DFT results

Task: estimate the r²SCAN+rVV10 result for the reaction N-H* + Ta(NtBu)(NEt2)3 → N-Ta(NHtBu)(NEt2)3* (addition across a double bond) on NH<sub>2</sub>/NH-terminated β-Si<sub>3</sub>N<sub>4</sub>(0001) (6.0 and 6.0 nm⁻², respectively) (cell area 1.50 nm²) (remark: so low a frequency is only rough).
Answer: lower bound on the imaginary barrier frequency ω‡ 81 1/cm

Task: estimate the r²SCAN result for a substitutional silicon impurity at the germanium site complexed with a substitutional hafnium impurity at the germanium site in alpha-quartz germanium dioxide (charge 0, C1 symmetry, local vibrational mode: the 7th highest of 9, in a phonon gap).
Answer: mode kinetic energy fraction on the smaller contributor of 2 nearby Ge atoms 0.03

Q: What does r²SCAN with semicore states give for an In atom (bonded to 5 O at 2.07 to 2.44 Å) in a-In–Ga–Zn–O with cation ratio In:Ga:Zn = 4:1:1 (sample 6, generated by quenching, no defect introduced) (remark: such values missed their lab check, which had only other elements; a learned potential made the glass)?
A: The ¹¹⁵In NMR quadrupolar coupling parameter C_Q is 189 MHz.

Q: What does harmonic transition-state theory on rev-vdW-DF2 give for Ru(CO)<sub>4</sub>* + O* → Ru(CO)<sub>3</sub>* + CO<sub>2</sub>* on Ru(0001) predosed to 5.0 O per nm² (supercell area of 1.59 nm²) (remark: this method missed its lab check on clean surfaces' barriers; a ligand is bound by another atom than usual; the barrier may be too low, as DFT didn't follow the whole path; DFT didn't follow the whole path; may be too fast, as any rise to the separated fragments isn't counted)?
A: The log10 k<sub>fwd</sub> (s⁻¹ per site, unit coverages) at 200 °C is -4.3, the log10 k<sub>fwd</sub> (s⁻¹ per site, unit coverages) at 300 °C is -1.1 and the log10 k<sub>fwd</sub> (s⁻¹ per site, unit coverages) at 400 °C is 1.2.

Task: estimate the LAK on r²SCAN geometries result for a Ga atom (bonded to 5 O; 3.39 Å from the defect) at an O vacancy with one H 3.5 Å away (charge -1; as H on metal; the missing O was bonded to 1 In and 2 Ga; the metals nearest to the vacant site are In at 1.5 Å, Ga at 1.7 Å, In at 2.6 Å, Ga at 2.9 Å and Ga at 3.2 Å) in a-In–Ga–Zn–O with cation ratio In:Ga:Zn = 1:2:1 (remark: such values missed their lab check; a learned potential made the glass; metals trap two of the electrons, and in HSE06 such forms are almost never as stable as charge +1).
Answer: C_Q (e²qQ/h) of ⁷¹Ga 16.5 MHz

Task: estimate the r²SCAN+rVV10 result for the band of the bend of OH bonded to Si (mixed with the Si-O stretch of OH bonded to Si; motion of the slab's own bonds; 2 modes per cell) at the reacting site before the step O-H* + HfCp(NMe2)3 → O-Hf(C5H5)(NMe2)2* + HNMe2 on α-cristobalite SiO2(101) with 4.9 single silanols per nm² (1.6 nm² cell) (remark: not checked against measurements).
Answer: IR intensity per cell from the dynamic dipole normal to the surface 2.2 km/mol

Task: estimate the r²SCAN result for V_O in a-In-Ga-Zn-O (In:Ga:Zn = 3:1:1) (model 7 (168 atoms/cell)) (remark: a learned potential made the glass; not checked against measurements).
Answer: mean relative energy of all O-site configurations, each locally relaxed only, vs. the lowest-energy structure found, charge +2 1.59 eV

Q: What does HSE give for Fe on Ga's site next to interstitial Li in beta-Ga2O3 (C2/m) (charge +1, spin 5/2, on the Ga site with 6 O at a mean 2.00 Å, about C1 symmetry)?
A: The total spin population on the Fe atoms is 4.32 electrons, the total spin population on the Ga atoms is 0.03 electrons, the total spin population on the Li atoms is 0.01 electrons and the total spin population on the O atoms is 0.64 electrons.

Task: estimate the r²SCAN+rVV10 result for the ligand transfer F* + BCl3 → Cl* + BFCl2, which hands Cl to a top Al atom (originally bonded to 2 O and 2 F) on F-terminated α-Al<sub>2</sub>O<sub>3</sub>(0001) (10.2 F/nm²) (1.37 nm² supercell) (remark: not checked against measurements; the starting site has a lower form).
Answer: reactant adsorption energy before reaction (negative means binding) -0.51 eV, ΔE<sub>r</sub> from isolated reactants to desorbed products -0.40 eV, reaction energy from the separated reactants to the adsorbed products, before desorption -0.77 eV and E<sub>des</sub> of the gaseous product 0.36 eV

Task: estimate the HISS result for an N vacancy with added Cl near the interface of Si<sub>3</sub>N<sub>4</sub> on the polar faces of Al<sub>0.25</sub>Ga<sub>0.75</sub>N (1.2 Å into amorphous Si<sub>3</sub>N<sub>4</sub> from interface 1 (metal-polar Al<sub>0.25</sub>Ga<sub>0.75</sub>N(0001)/Si<sub>3</sub>N<sub>4</sub>)) (remark: one site in one model; a metastable level in HSE06; the same calculation in HSE06 missed its lab check).
Answer: defect transition level (+2/+1) above E<sub>V</sub> of Al<sub>0.25</sub>Ga<sub>0.75</sub>N 3.92 eV

Q: What does r²SCAN give for an In atom (neighbours O at 2.06, 2.14, 2.16 and 2.18 Å; H at 1.88 Å; nearest metal In at 3.21 Å; 1.88 Å from the defect) at an O vacancy holding one H (charge +1; as H on metal; the missing O was bonded to 4 In; nearest metals In at 1.9 Å, In at 2.2 Å, In at 2.2 Å, In at 2.7 Å and In at 3.4 Å) in amorphous-phase In<sub>2</sub>O<sub>3</sub> (remark: not checked against measurements; a learned potential made the glass; without the cell's charged background, about 0.2 eV higher per unit of positive charge; with the core hole its sign may differ)?
A: The initial-state In 1s core-level binding energy shift relative to the In average in the defect-free film is 0.47 eV and the initial-state In 1s core-level shift (CLS) from the same atom's binding energy in the pristine structure is 0.27 eV.

Task: estimate the optB88-vdW//rev-vdW-DF2 result for the reaction MoHCp(CO)3* → MoH(cyclo[CCHCHCHCH])(CO)3* + H* on Mo(110) precovered with 11.4 H per nm² (supercell area of 1.75 nm²) (remark: the same calculation in rev-vdW-DF2 missed its lab check on clean surfaces' barriers; it may split as it lands; the barrier may be far too high, as the path may not begin at the reactant's lowest pose).
Answer: forward activation barrier from the adsorbed reactant 1.87 eV

Q: What does r²SCAN give for TaN (P-62m) (ε-phase structure, in tension along [2-1-10], other stresses relaxed)?
A: The initial modulus of elasticity is 461 GPa.

Q: What does r²SCAN on HSE06 geometries give for N on O's site next to Na on Mg's site in MgO (Fm-3m) (charge +1, spin 1/2, about Cs symmetry, nucleus: Na with 5 O at 2.20 to 2.23 Å and 1 N at 2.70 Å, part of the defect, 2.7 Å from the atom with the most spin) (remark: this charge is never the stable one; the isotropic part lacks core polarization)?
A: The isotropic ²³Na HFCC is -0.68 MHz and the b(²³Na) [A∥ = a + 2b] is 0.49 MHz.

Q: What does r²SCAN on r²SCAN+rVV10 geometries give for a Cl atom (bonded to Mo, and to Al of the surface; one of 4 alike) of intact adsorbed MoCl5 on bare Al(111) surface (adsorption density 0.91 nm⁻²) (remark: may be in another magnetic state)?
A: The Bader charge on Cl in the ground state is -0.75 e, the Bader charge of Cl with the core hole (hole charge included) is -0.10 e and the number of electrons gained by the adsorbate on core-hole formation from Bader analysis, which overestimates the charge transfer is 0.48.

Task: estimate the HSE06 on r²SCAN+rVV10 geometries result for Pca2₁ ZrO<sub>2</sub> with Sc on 12.5% and W on 6.25% of the cation sites (zero external stress, one special quasi-random Zr<sub>26</sub>Sc<sub>4</sub>W<sub>2</sub>O<sub>64</sub> cell, domain-wall-free switching with interchange of the spacer and polar layers) (remark: another path to the same state is lower).
Answer: calculated bandgap (at the transition state) 4.3 eV

Q: What does transition-state theory with Eckart tunneling on ωB97M-V//ωB97X-D3(BJ) give for the homogeneous gas-phase protolytic reaction between Al(CH<sub>3</sub>)<sub>2</sub>Cl and HBr producing Al(CH<sub>3</sub>)BrCl and CH<sub>4</sub> (remark: this method missed its lab check on rates)?
A: The log10 k<sub>HPL</sub> at 100 °C (k in cm³/molecule/s) is -15.1, the log10 k<sub>HPL</sub> at 200 °C (k in cm³/molecule/s) is -14.7, the log10 k<sub>HPL</sub> at 300 °C (k in cm³/molecule/s) is -14.4 and the log10 k<sub>HPL</sub> at 400 °C (k in cm³/molecule/s) is -14.1.

Task: estimate the r²SCAN ΔSCF on r²SCAN+rVV10 geometries result for a Cl atom (bonded to Hf, and to Hf of the surface) of intact adsorbed HfCl4 on hydroxyl-covered monoclinic HfO<sub>2</sub>(001) with a bridging OH density of 7.6 × 10¹⁴ cm⁻² (adsorption density 0.95 nm⁻²) (remark: its lab check passed, but had no case like this; partly dissociated, with a bond stretched by over 18%).
Answer: Cl 2p3/2 core ionization energy (relative to the vacuum level of the surface with no adsorbate, calibrated using one experimental peak) 203.32 eV

Q: What does HSE06 on r²SCAN geometries give for an O atom (of a hydroxyl; neighbours Ga at 1.92 Å (which has 5 O), Ga at 1.92 Å (5 O); H at 0.973 Å; 0.97 Å from the defect) at an O vacancy holding two H (charge +2; as one H on metal and a hydroxyl; the missing O was bonded to 2 Ga and 1 Zn; nearest metals Ga at 1.8 Å, Ga at 1.9 Å, Zn at 2.6 Å, Ga at 2.9 Å and Ga at 3.7 Å) in a-In–Ga–Zn–O with cation ratio In:Ga:Zn = 1:4:1 (remark: such values missed their lab check; a learned potential made the glass)?
A: The ¹⁷O NMR quadrupolar coupling parameter C_Q is 7.22 MHz and the electric-field-gradient (EFG) asymmetry η is 0.50.

Task: estimate the r²SCAN result for Cl diffusion along the coincidence interface of Rh(111) with O-terminated α-quartz SiO2(0001) (matched at 13:4 surface cells, rotated by 13.9°, SiO2 strained by -1.5% and -1.5%) (remark: this method missed its lab check; an idealized interface).
Answer: ΔE<sub>sub</sub> of Cl relative to the most stable Cl state there 0.33 eV

Q: What does LC-ωPBE-D3(BJ)/SMD//B3LYP-D4 give for the cleavage by two HF of the Si–N bond of Si(OSiH<sub>3</sub>)<sub>2</sub>(NH<sub>2</sub>)–NHSiH<sub>3</sub>, a silicon oxynitride cluster, in aqueous medium (associative route in 1 M pre-associated etchant with 3 extra explicit solvent waters) (remark: this method missed its lab check; the change with temperature is unreliable; probably overstates the barrier, as another protonated group would leave first; rough, as its top isn't a saddle; ωB97M-V's Si-N barriers are far below those from measured etch rates)?
A: The log10 of the Eyring rate constant per bond (s⁻¹) at 80 °C and 1 M preassociated etchant is 8.9.

Q: What does RPBE//r²SCAN+rVV10 give for the etch reaction 1/2 Y2O3(s) + 3 HCl(g) + 2 NH3(g) → YCl3(NH3)2(g) + 1.5 H2O(g) of Y<sub>2</sub>O<sub>3</sub> (bulk) (Ia-3) (remark: only r2SCAN+rVV10 has a lab check's verdict)?
A: The overall reaction energy, normalised to the number of atoms removed is -1.94 eV.

Task: estimate the r²SCAN+rVV10 result for Gd–Si co-doped polar o-phase HfO<sub>2</sub> (Pca2_1) with Gd on 12.5% and Si on 6.25% of cation sites, compensated by vacancies on 3.12% of O sites (σ = 0, Hf<sub>26</sub>Gd<sub>4</sub>Si<sub>2</sub>O<sub>62</sub> SQS (one configuration), homogeneous P reversal through Pbcm, O anions traversing the metal planes) (remark: the polar phase is strongly distorted).
Answer: mean anion displacement between the two polarization states, relative to the cations 0.829 Å and path-averaged dynamical charge of the anion -2.01 e

Task: estimate the r²SCAN result for an O atom (bonded to 1 Ga and 2 Zn; 3.91 Å from the defect) at an O vacancy holding one H (charge +1; as H on metal; the missing O was bonded to 2 Ga and 1 Zn; nearest metals Ga at 1.7 Å, Zn at 3.0 Å, Ga at 3.0 Å, Ga at 3.2 Å and Ga at 3.5 Å) in amorphous Ga-Zn oxide (Ga:Zn = 2:1) (remark: such values missed their lab check; a learned potential made the glass; includes a lasting rearrangement of the glass; the sign means little, as η is near 1).
Answer: ¹⁷O NMR quadrupolar coupling parameter C_Q 3.94 MHz and electric-field-gradient (EFG) asymmetry η 0.95